Relaxed structures from a DFT study of one HF molecule in amorphous SiOₓ with x = 1.75 (modelled as Si40O70)

They can include metastable forms, forms that only their symmetry keeps from distorting, and reference structures, such as a clean host or a free molecule. Many lattices were held, and may come from another functional. Learned potentials proposed many of the starting structures, and made any amorphous part.

A cell of the film with one added HF (1 F, 1 H, 70 O and 40 Si atoms), relaxed in r2SCAN+rVV10:
112
Lattice="11.761 0.0238 -0.1017 0.0239 11.9247 -0.0263 -0.1014 -0.0263 11.8076" pbc="T T T"
H 4.374 9.972 0.073
Si 3.419 4.847 0.156
Si 7.554 3.276 0.283
F 4.822 9.197 0.388
Si 5.558 5.679 0.465
O 6.415 4.323 0.689
Si 1.797 10.811 0.73
O 10.617 0.641 0.791
Si 0.474 0.858 0.938
O 9.863 7.323 1.046
Si 9.676 11.266 1
O 11.043 3.833 1.171
O 1.488 7.408 1.448
O 7.924 2.331 1.529
O 2.669 5.074 1.585
O 5.671 6.532 1.833
O 10.597 10.202 1.788
O 8.347 11.671 1.817
Si 1.591 6.03 2.337
O 0.874 1.465 2.372
Si 11.449 4.705 2.512
Si 7.895 1.115 2.589
Si 9.6 7.124 2.644
O 8.021 7.123 2.95
Si 2.27 10.128 2.916
O 10.229 5.67 3.035
O 6.387 0.993 3.177
Si 6.49 6.683 3.209
O 3.495 9.084 3.156
Si 10.988 9.787 3.307
O 10.282 8.335 3.518
O 0.838 9.588 3.526
O 2.655 11.479 3.71
O 8.99 1.318 3.776
Si 0.428 1.981 3.842
O 0.03 3.565 3.761
O 2.096 6.444 3.823
O 6.492 5.247 3.971
O 5.729 7.834 4.056
O 10.507 11.03 4.267
Si 4.45 8.746 4.426
Si 10.343 0.75 4.498
Si 5.891 1.279 4.697
O 1.763 1.791 4.762
Si 2.77 0.538 4.995
O 4.291 1.128 4.958
O 6.396 2.776 5.048
O 4.929 10.132 5.103
Si 5.974 4.328 5.186
O 4.349 4.356 5.277
Si 2.399 6.783 5.379
O 3.52 7.961 5.494
O 6.619 0.143 5.617
O 10.225 1.13 6.082
O 1.038 7.278 6.123
Si 5.768 10.874 6.262
O 2.33 11.646 6.306
Si 3.352 4.979 6.417
O 6.59 4.95 6.56
O 2.17 4.008 6.905
O 6.603 9.751 7.036
O 0.794 2 7.285
Si 11.189 1.195 7.391
O 4.826 11.598 7.353
O 1.499 9.432 7.541
Si 0.88 7.943 7.588
Si 1.548 11.036 7.602
O 0.018 11.575 7.651
O 3.49 1.91 7.841
O 4.264 5.133 7.768
Si 2.082 2.744 7.881
O 11.079 7.956 7.882
Si 5.868 5.274 7.97
O 8.49 8.505 8.155
Si 4.748 0.978 8.31
O 6.118 1.815 8.285
O 6.08 6.776 8.48
Si 7.257 9.504 8.481
O 8.546 2.709 8.664
O 1.688 7.049 8.674
Si 9.94 8.527 8.855
O 2.25 11.441 9.017
O 6.419 4.267 9.107
O 7.839 10.907 9.076
Si 9.948 2.06 9.185
Si 7.029 2.773 9.217
O 10.311 10.063 9.245
O 1.774 3.065 9.437
O 6.246 8.973 9.634
O 4.555 0.426 9.827
Si 5.534 7.533 9.818
O 3.923 7.713 9.84
Si 9.219 11.062 9.909
O 9.638 0.669 9.964
Si 2.442 7.096 10.118
O 9.736 7.69 10.218
Si 3.022 0.189 10.297
O 10.604 3.084 10.269
O 2.58 5.585 10.721
Si 2.169 2.272 10.805
O 7.004 2.366 10.794
O 10.874 5.558 11.103
O 5.991 6.63 11.083
O 9.064 10.585 11.44
Si 10.314 4.102 11.499
Si 10.595 7.123 11.459
O 0.82 1.943 11.649
O 3.195 3.221 11.641
O 3.039 11.128 11.589
O 8.715 4.16 11.68
Si 0.971 7.954 11.754
O 0.91 9.587 11.762

A cell of the film with one added HF (1 F, 1 H, 70 O and 40 Si atoms), relaxed in r2SCAN+rVV10:
112
Lattice="11.761 0.0238 -0.1017 0.0239 11.9247 -0.0263 -0.1014 -0.0263 11.8076" pbc="T T T"
Si 3.408 4.841 0.151
Si 7.544 3.249 0.291
Si 5.553 5.648 0.491
O 6.404 4.29 0.71
Si 1.783 10.816 0.717
O 10.602 0.658 0.801
Si 0.465 0.861 0.934
O 9.874 7.337 1.049
Si 9.687 11.268 1.01
O 11.034 3.85 1.158
O 1.472 7.412 1.434
O 7.921 2.305 1.533
O 2.652 5.081 1.575
O 10.617 10.213 1.796
O 8.348 11.647 1.824
O 5.644 6.502 1.861
Si 1.572 6.034 2.326
O 0.873 1.488 2.36
Si 11.431 4.713 2.508
Si 7.895 1.091 2.594
Si 9.59 7.133 2.647
O 8.002 7.134 2.883
Si 2.264 10.135 2.901
O 10.212 5.674 3.031
O 3.514 9.107 3.122
O 6.389 0.96 3.184
Si 6.496 6.68 3.226
Si 10.998 9.785 3.314
O 10.279 8.341 3.515
O 0.848 9.576 3.535
O 2.646 11.484 3.702
O 8.991 1.304 3.776
Si 0.427 1.991 3.832
O 0.016 3.572 3.755
O 2.079 6.45 3.81
O 6.517 5.252 3.998
O 5.715 7.836 4.046
O 10.522 11.029 4.277
Si 4.443 8.751 4.41
Si 10.35 0.75 4.496
Si 5.892 1.265 4.7
O 1.766 1.806 4.748
Si 2.764 0.547 4.984
O 4.291 1.121 4.955
O 6.4 2.764 5.032
O 4.929 10.126 5.107
Si 5.991 4.317 5.196
O 4.364 4.359 5.279
Si 2.389 6.786 5.365
O 3.491 7.981 5.469
O 6.614 0.132 5.633
F 8.305 7.277 5.739
O 10.223 1.14 6.076
O 1.033 7.266 6.128
Si 5.753 10.868 6.273
O 2.315 11.66 6.294
Si 3.356 4.989 6.404
O 6.596 4.887 6.594
H 8.361 7.707 6.582
O 2.174 4.019 6.896
O 6.576 9.742 7.069
O 0.788 2.018 7.273
Si 11.185 1.214 7.385
O 4.805 11.593 7.355
O 1.473 9.448 7.512
Si 0.895 7.949 7.585
Si 1.539 11.052 7.593
O 0.011 11.595 7.657
O 3.487 1.921 7.83
O 4.255 5.164 7.763
Si 2.079 2.756 7.873
O 11.096 7.934 7.912
Si 5.859 5.246 7.982
O 8.51 8.516 8.11
Si 4.732 0.976 8.309
O 6.113 1.799 8.281
O 6.104 6.748 8.498
Si 7.256 9.507 8.501
O 8.527 2.714 8.674
O 1.745 7.089 8.667
Si 9.957 8.532 8.862
O 2.254 11.442 9
O 6.373 4.243 9.14
O 7.848 10.897 9.092
Si 9.939 2.073 9.178
Si 7.009 2.755 9.228
O 10.312 10.07 9.231
O 1.768 3.076 9.427
O 6.303 8.93 9.676
O 4.545 0.432 9.826
Si 5.568 7.496 9.839
O 3.963 7.727 9.916
Si 9.233 11.07 9.917
O 9.641 0.677 9.957
Si 2.46 7.114 10.13
O 9.695 7.712 10.222
Si 3.014 0.18 10.301
O 10.596 3.096 10.259
O 2.588 5.595 10.715
Si 2.158 2.265 10.791
O 6.992 2.338 10.802
O 10.831 5.568 11.078
O 6.012 6.614 11.122
O 9.088 10.585 11.443
Si 10.295 4.108 11.491
Si 10.576 7.131 11.451
O 0.805 1.936 11.631
O 3.176 3.22 11.635
O 2.994 11.141 11.583
O 8.696 4.142 11.678
Si 0.955 7.963 11.743
O 0.877 9.591 11.759

A cell of the film with one added HF (1 F, 1 H, 70 O and 40 Si atoms), relaxed in r2SCAN+rVV10:
112
Lattice="11.761 0.0238 -0.1017 0.0239 11.9247 -0.0263 -0.1014 -0.0263 11.8076" pbc="T T T"
Si 3.391 4.845 0.13
Si 7.528 3.258 0.255
Si 5.539 5.652 0.447
F 5.778 9.683 0.409
O 6.387 4.295 0.685
Si 1.78 10.815 0.688
O 10.588 0.643 0.769
Si 0.45 0.851 0.908
O 9.833 7.327 1.027
Si 9.661 11.261 0.985
O 11.015 3.843 1.14
O 1.457 7.412 1.421
O 7.906 2.3 1.486
O 2.648 5.085 1.561
O 5.657 6.535 1.797
O 10.588 10.194 1.76
O 8.337 11.649 1.813
O 0.849 1.482 2.335
Si 1.561 6.034 2.309
Si 11.422 4.708 2.484
Si 7.881 1.101 2.565
Si 9.579 7.13 2.627
O 8 7.128 2.938
Si 2.258 10.135 2.87
O 10.205 5.674 3.012
O 3.492 9.092 3.104
O 6.378 0.989 3.162
Si 6.47 6.681 3.18
Si 10.983 9.787 3.28
O 10.27 8.338 3.498
O 0.833 9.587 3.499
O 8.98 1.324 3.746
O 0.006 3.572 3.733
O 2.642 11.482 3.673
Si 0.414 1.988 3.808
O 2.059 6.45 3.795
O 6.469 5.236 3.928
O 5.696 7.818 4.034
O 10.501 11.034 4.236
Si 4.426 8.749 4.388
Si 10.332 0.754 4.468
Si 5.879 1.273 4.679
O 1.756 1.805 4.719
O 4.278 1.125 4.931
Si 2.754 0.545 4.954
O 6.38 2.773 5.033
O 4.916 10.125 5.078
Si 5.953 4.325 5.15
O 4.329 4.354 5.246
Si 2.371 6.791 5.349
O 3.48 7.98 5.454
O 6.602 0.133 5.604
O 10.203 1.134 6.052
O 1.014 7.273 6.11
Si 5.735 10.872 6.245
O 2.302 11.658 6.262
Si 3.331 4.986 6.38
O 6.572 4.965 6.517
O 2.145 4.025 6.876
O 6.54 9.742 7.051
O 0.768 2.015 7.245
O 4.789 11.61 7.32
Si 11.168 1.205 7.359
O 1.471 9.448 7.496
Si 0.875 7.955 7.569
Si 1.528 11.053 7.565
O -0.004 11.587 7.625
O 4.245 5.146 7.731
O 3.465 1.93 7.808
Si 2.054 2.758 7.851
Si 5.848 5.28 7.926
O 11.079 7.949 7.894
O 8.479 8.512 8.123
O 6.089 1.827 8.245
Si 4.716 0.991 8.279
O 6.051 6.789 8.44
Si 7.244 9.498 8.469
O 8.521 2.713 8.628
O 1.721 7.086 8.647
Si 9.926 8.533 8.839
O 2.241 11.46 8.965
O 6.403 4.28 9.065
O 7.808 10.9 9.075
Si 9.924 2.067 9.152
Si 7.003 2.779 9.178
O 10.288 10.073 9.219
O 1.74 3.078 9.404
O 6.267 8.947 9.668
O 4.537 0.436 9.794
Si 5.527 7.497 9.803
O 9.606 0.679 9.934
O 3.928 7.739 9.895
Si 9.2 11.07 9.892
Si 2.429 7.117 10.113
O 10.573 3.093 10.238
O 9.692 7.711 10.206
Si 3.003 0.19 10.269
O 2.568 5.6 10.697
Si 2.139 2.269 10.766
O 6.973 2.37 10.754
O 10.828 5.566 11.068
O 5.994 6.586 11.053
H 5.995 9.726 11.333
Si 10.558 7.128 11.437
O 9.039 10.589 11.42
Si 10.281 4.106 11.47
O 2.975 11.146 11.542
O 0.789 1.932 11.608
O 3.155 3.226 11.611
O 8.682 4.155 11.655
Si 0.933 7.963 11.732
O 0.862 9.591 11.74

A cell of the film with one added HF (1 F, 1 H, 70 O and 40 Si atoms), relaxed in r2SCAN+rVV10:
112
Lattice="11.761 0.0238 -0.1017 0.0239 11.9247 -0.0263 -0.1014 -0.0263 11.8076" pbc="T T T"
Si 1.08 7.987 -0.027
O 0.973 9.613 -0.019
Si 3.42 4.851 0.197
Si 7.54 3.217 0.297
Si 5.611 5.622 0.485
Si 1.788 10.824 0.717
O 10.609 0.659 0.818
O 6.382 4.225 0.758
Si 0.472 0.871 0.945
Si 9.708 11.259 1.028
O 9.886 7.349 1.092
O 11.025 3.868 1.178
O 7.941 2.261 1.517
O 1.498 7.418 1.474
O 2.749 5.119 1.662
O 5.713 6.521 1.829
O 10.64 10.216 1.826
O 8.36 11.613 1.84
O 0.883 1.483 2.377
Si 1.609 6.042 2.365
Si 11.461 4.72 2.52
Si 7.902 1.065 2.593
Si 9.623 7.146 2.688
Si 2.28 10.145 2.908
O 8.039 7.127 2.989
O 10.261 5.696 3.072
O 3.528 9.109 3.13
O 6.393 0.945 3.174
Si 6.508 6.675 3.223
Si 11.018 9.805 3.349
O 10.291 8.362 3.564
O 0.867 9.589 3.558
O 2.663 11.491 3.711
O 8.996 1.305 3.767
Si 0.442 1.996 3.846
O 0.041 3.58 3.766
O 2.052 6.475 3.863
O 6.494 5.24 3.982
O 5.723 7.822 4.051
O 10.538 11.053 4.305
Si 4.458 8.755 4.418
Si 10.353 0.777 4.506
Si 5.901 1.251 4.691
O 1.778 1.813 4.765
Si 2.774 0.551 4.997
O 4.302 1.119 4.952
O 6.399 2.756 5.016
O 4.967 10.124 5.101
Si 5.972 4.301 5.181
O 4.35 4.348 5.291
Si 2.397 6.813 5.409
O 3.515 7.995 5.488
O 6.642 0.128 5.621
O 10.196 1.234 6.066
O 1.066 7.314 6.198
Si 5.771 10.877 6.275
O 2.317 11.667 6.303
Si 3.354 4.997 6.421
O 6.61 4.886 6.563
O 2.159 4.055 6.935
O 6.574 9.756 7.1
O 0.782 2.04 7.307
O 4.808 11.639 7.309
Si 11.165 1.244 7.374
O 11.706 11.626 7.44
O 1.463 9.503 7.598
Si 1.492 11.108 7.598
Si 0.94 7.986 7.664
O 3.5 1.968 7.801
O 4.281 5.174 7.761
Si 2.079 2.776 7.9
Si 5.885 5.221 7.963
O 11.149 7.914 8.013
O 8.522 8.495 8.171
Si 4.722 1.001 8.285
O 6.127 1.785 8.272
O 6.18 6.708 8.496
Si 7.279 9.474 8.509
O 8.533 2.716 8.678
O 1.846 7.133 8.709
Si 9.969 8.537 8.898
O 2.072 11.679 9.004
O 6.372 4.217 9.126
F 3.838 9.835 9.117
Si 9.939 2.071 9.194
Si 7.015 2.735 9.226
O 10.322 10.09 9.227
O 7.825 10.863 9.152
H 4.711 9.66 9.444
O 1.803 3.091 9.461
O 6.246 8.895 9.662
O 4.51 0.458 9.795
Si 5.669 7.372 9.879
Si 9.234 11.063 9.933
O 9.618 0.678 9.968
O 4.074 7.471 10.09
Si 2.494 7.077 10.198
Si 2.983 0.213 10.294
O 10.586 3.095 10.282
O 9.711 7.764 10.289
Si 2.176 2.286 10.836
O 6.989 2.322 10.8
O 2.482 5.558 10.807
O 10.8 5.576 11.094
O 6.223 6.516 11.132
Si 10.28 4.112 11.509
Si 10.59 7.139 11.49
O 9.121 10.572 11.46
O 2.978 11.138 11.554
O 0.806 1.967 11.661
O 3.189 3.228 11.705
O 8.679 4.135 11.697
